Simulation summary

a Σ17(410) grain boundary in Cu with S for its roomy atom | LDA (CP2K, unrelaxed, minimal basis, transmission mesh ang: 130) | specific resistance: 0.5545 fΩ m²